Calculated properties

Calculations on MoRuTiV (space group F-43m) with RPA@r2SCAN yield a heat of formation of -0.33 eV atom⁻¹.

With r2SCAN+SOC, we obtain for AgBaCaCd (space group Amm2) a heat of formation of -0.27 eV atom⁻¹.